DFT results

- As-vacancy defect close to the HfO2-on-GaAs(001) interface (GaAs termination: Ga), depth 4.7 Å into GaAs from interface 1 (top cation-terminated GaAs(001)/HfO2 interface), bonded to 4 Ga: HISS (remark: one site in one model; the same calculation in HSE06 missed its lab check) effective U for charge state +2 -0.20 eV, effective U for charge state +1 1.01 eV
- wurtzite gallium nitride (P6_3mc), Al(i), net charge +1 e: DFT-PBEsol (remark: rough, as an atom is too loosely held to be harmonic) Al self-force constant along the softest principal axis 18.1 eV/Å², Al self-force constant in the principal direction of intermediate stiffness 18.1 eV/Å², on-site IFC of Al (stiffest axis) 23.3 eV/Å²
- monolayer GaSe-type AlSe on a polar monolayer of CuInP2Se6, √3×√3 on 1×1 cells, rotated by 30°, the polar layer strained to fit, as the polar layer's dipole switches from away from GaSe-type AlSe to toward it: rev-vdW-DF2 (remark: not checked against measurements; sensitive to the choice of valence shells) energy difference per unit area (final minus initial) -0.78 meV Å⁻²
- Si dangling bond (backed by three Si) with added NH2 near the interface of nitrided SiO2 on Si(001), at a depth of 1.4 Å in the Si from interface 1: DFT-r2SCAN (remark: one site in one model; the site was built around H, so may be tight; a lower structure may be missing; its depth differs with its charge; not checked against measurements) reaction energy for passivation exchanging atoms with gas-phase N2 and H2, Fermi level at mid-gap of Si, exothermic negative -2.25 eV, energy of passivation by NH3 with elimination of 1/2 H2 (E_F midway between the Si VBM and CBM, negative if exothermic) -1.26 eV
- rearranged a-Si3N4 + F + NH system, one impact of a neutral 25 eV Br atom, normal incidence, aimed 0.1 Å from the highest Si atom, on a line passing 0.69 Å from an F 0.6 Å above the top and 0.10 Å from an Si 0.8 Å below the top, slab at 0 K: r2SCAN molecular dynamics (remark: one trajectory, not a mean; a learned potential made the glass) maximum depth d_max of Br below the topmost host atom (negative above it) 0.13 Å, minimum projectile–F separation during the impact 1.65 Å, minimum projectile–N separation during the impact 1.71 Å, minimum projectile–Si separation during the impact 1.89 Å, highest recoil energy among the slab's silicon atoms 2.07 eV, highest recoil energy among the slab's nitrogen atoms 1.29 eV
- HfZrO4 (HZO) (Pc), N(O)-Y(Hf) associate, polar orthorhombic phase, Hf and Zr in alternate (001) planes, charge +2, on the O site with 2 Zr at 2.04 to 2.16 Å and 1 Hf at 2.13 Å, atom: Y with 7 O at 2.14 to 2.98 Å, part of the defect: r2SCAN ΔSCF (remark: such values missed their lab check, which had only other elements) Y 3d binding energy minus that of yttrium substituting for hafnium in charge state -1 0.73 eV, initial-state contribution to the Y 3d core-level shift relative to substitutional Y on the Hf site in charge state -1 0.76 eV, final-state component of the Y 3d CLS (vs. Y_Hf with q = -1) -0.03 eV
- 4L GaS (AbbA/BaaB/AbbA/BaaB), anion positions in capital letters, lowest atomic plane first: r2SCAN+rVV10 (remark: not checked against measurements) difference in mean electrostatic potential at the atomic sites (layer 2 minus layer 1, counted from the bottom) 6.9 mV, electron transfer into layer 2 from the underlying layer 1 -0.03 ×10¹² cm⁻², difference in mean electrostatic potential at the atomic sites (layer 3 minus layer 2, counted from the bottom) 0.0 mV, electron transfer into layer 3 from the underlying layer 2 0.00 ×10¹² cm⁻², difference in mean electrostatic potential at the atomic sites (layer 4 minus layer 3, counted from the bottom) -6.9 mV, electron transfer into layer 4 from the underlying layer 3 0.03 ×10¹² cm⁻²
- InGaZnO4 (P2/m), Li on Zn's site next to Sn on In's site, with its cations ordered, on the In site with 6 O neighbours at a mean 2.19 Å, net spin 1 μB at charge +1 and 0 μB at charge 0, in a metastable form at charge +1: DD-r2SCAN (remark: the pair isn't bound at some charges) transition level ε(+1/0) measured from the VBM 0.86 eV, transition level ε(+1/0) measured down from the CBM 3.22 eV
- cubic MgO (magnesium oxide) (Fm-3m), Co(Mg), charge 0, spin 3/2, about D2h symmetry, nucleus: O with 5 Mg at 2.09 to 2.10 Å and 1 Co at 2.12 Å, 2.12 Å from the atom with the most spin, mean of 2 alike: PBEsol on HSE06 geometries (remark: a mean over unlike nuclei or directions; another electronic state than HSE06's) isotropic part of the ¹⁷O hyperfine tensor -12.7 MHz, ¹⁷O dipolar hyperfine coupling T (A∥ = a_iso + 2T) -3.26 MHz, oxygen-17 quadrupole coupling constant (QCC) -1.45 MHz, ∫(ρ↑ − ρ↓) dV over the atom's Voronoi cell 0.067 electrons
- NH3(ads) → NH2(ads) + H(ads) on acetylacetonate-covered Rh(211) (1.7 ligands/nm²), 1.78 nm² cell, acac: acetylacetonate: r2SCAN+rVV10//rev-vdW-DF2 (remark: not checked against measurements; the slab's lower magnetic state isn't used) reaction energy for separately adsorbed reactants and products -0.20 eV
- bare Au(111), ordered monolayer of the thiol C11H24OS (R-SH → RS* + ½ H2, R = 11-hydroxyundecyl), 5.49 molecules per nm², 2 per cell: rev-vdW-DF2 (remark: this kind of calculation missed its lab check; without the metal adatoms that real thiolates bind; such changes were mostly too negative; without the herringbone reconstruction) work function change upon coating -0.90 eV
- substrate-free Hf0.5Zr0.5O2 film 6 cation layers thick, cut parallel to the (101) plane of the tetragonal P42/nmc crystal, indexed on a 3.6 × 3.6 × 5.2 Å cell, Hf and Zr in alternate planes, bare, doped with 1 Ta for Hf and 1 N for O per 45 Å² cell, dopants in the outermost cation layer: PBEsol on r2SCAN+rVV10 geometries (remark: the same calculation in r2SCAN+rVV10 missed its lab check; the doped film is only metastable; the doped film is only metastable with the dopants in the middle) Ta dopant segregation energy from the center of the film (negative favors segregation) -0.434 eV per Ta
- cubic Ag (silver) (Fm-3m), Os_Ag at the 1/2⟨110⟩ edge dislocation, b = 1/2⟨110⟩, ξ ∥ ⟨112⟩, (111) glide plane, defect repeated periodically every 9.9 Å along the line: RPBE on PBEsol geometries (remark: the same calculation in r2SCAN missed its lab check) defect–dislocation binding energy, positive for attraction 0.01 eV
- a-Si:H (10% H, H12Si108 cell), reaction Si-H + NH3 → Si-NH2 + H2 of one molecule with one Si-H bond, at one 1.5 Å bond picked for a low transition state, with the attacked Si bonded to H at 1.50, Si at 2.32, Si at 2.36 and Si at 2.37 Å, and the leaving H to 1 Si, at the transition state: r2SCAN+rVV10 (remark: a learned potential made the glass; the highest of 2 saddles) imag. freq. (rest of host fixed) 143 cm^-1, separation between the Si under attack and the departing H 1.76 Å, Si–N distance (attacked atom to the molecule's N) 1.96 Å, d(N_molecule–H_transferred) 1.03 Å, separation between the leaving and transferred hydrogen atoms 2.38 Å
- OH adsorbed on Mo(321) with an Cl precoverage of 7.2 nm⁻², supercell area of 1.11 nm²: rev-vdW-DF2 nearest-neighbour O_ads–Mo_surf distance 2.06 Å, r(O–H) within the adsorbate 0.98 Å
- 8-formula-unit CaTiO3 perovskite supercell with 4 Ba substituted for Ca and 4 Zr for Ti, single stress-free SQS cell, P1, axes a_pc ≤ b_pc ≤ c_pc: DFT-PBEsol (remark: not checked against measurements; the perovskite cell's tilts and polarity may come from its cation order) max(abs(α − 90°), abs(β − 90°), abs(γ − 90°)) 0.1 °